{"formula": "As-on-Ga substitution close to the HfO2/GaAs(110) heterointerface", "case": "interface 2 (HfO2 at the lower (110) face of GaAs), 1.1 Å into GaAs, bonded to 3 As + 1 O", "xc": "HISS", "remark": "one site in one model; one charge is only metastable; the same calculation in HSE06 missed its lab check", "+1/0 trap level above the GaAs valence band edge [eV]": -0.02}
{"formula": "As vacancy near the heterointerface of Al0.25Ga0.75As grown pseudomorphically on GaAs(001)", "case": "d = 9.2 Å from interface 1 into GaAs, NN: 4 Ga", "xc": "HISS", "remark": "one site in one model; the defect moves or rebonds away from this site; not converged with the cell's size; the same calculation in HSE06 missed its lab check", "-1/-3 trap level above the GaAs valence band edge [eV]": 1.04}
{"formula": "Ga on As's site near the interface of Al2O3 on As-terminated GaAs(001)", "case": "3.4 Å into the GaAs from interface 2, the lower As-terminated (001) face of GaAs against Al2O3, at a site bonded to 4 Ga", "xc": "HISS", "remark": "one site in one model; not converged with the cell's size; the same calculation in HSE06 missed its lab check", "0/-1 trap level above the GaAs valence band edge [eV]": 0.62}
{"formula": "V_P close to the coherent In0.5Ga0.5P/GaAs(001) heterointerface, In0.5Ga0.5P strained to GaAs", "case": "0.7 Å deep in In0.5Ga0.5P from interface 1, site coordinated by 3 Ga and 1 In", "xc": "HISS", "remark": "one site in one model; not converged with the cell's size; the same calculation in HSE06 missed its lab check", "0/-1 trap level above the GaAs valence band edge [eV]": 0.94}